Calculations on a (0001)-oriented surface of rubidium cobalt manganese oxide (RbCoMn2O6) in P-31m with r2SCAN+U yield a specific surface energy of 0.42 J m⁻².
With r2SCAN, we obtain for the (0001) surface of Cs2NaNi3RhTe6 in R-3m (no spin) (remark: may be polar) a specific surface energy of 0.30 J m⁻².
Calculations on a (10-14)-oriented surface of barium yttrium beryllium arsenide (BaY2Be2As4) in R-3m with r2SCAN+rVV10 yield a specific surface energy of 0.75 J m⁻².
With r2SCAN+rVV10, we obtain for the (041) surface of RbPrCdSe3 in Cmcm a specific surface energy of 0.45 J m⁻².
With r2SCAN+rVV10, we obtain for the (10-10) surface of PbS2 in P-3m1 a specific surface energy of 0.25 J m⁻².
Calculations on a (001)-oriented surface of thallium gallium aluminum iodide (TlGaAlI3) in P21/m with r2SCAN+rVV10 yield a specific surface energy of 0.23 J m⁻².
With r2SCAN+rVV10, we obtain for a (100)-oriented surface of InGe2P in Pmn21 a specific surface energy of 1.02 J m⁻².
Calculations on a (02-21)-oriented surface of cobalt tin telluride (Co2Sn3Te3) in R-3 (spin-restricted) with r2SCAN yield a specific surface energy of 0.68 J m⁻².
Calculations on a (211)-oriented surface of B2 W0.5Mo0.5 with r2SCAN yield a specific surface energy of 3.43 J m⁻².
With PBEsol, we obtain for a (001)-oriented surface of Pd2AgSi3Sb2P6 in I-42m a specific surface energy of 0.73 J m⁻².
With r2SCAN+rVV10, we obtain for the (01-18) surface of MoB2S4 in R3m (remark: may be polar) a specific surface energy of 0.94 J m⁻².
With r2SCAN+rVV10, we obtain for a (001)-oriented surface of Sm3Bi7 intermetallic in Immm a specific surface energy of 0.71 J m⁻².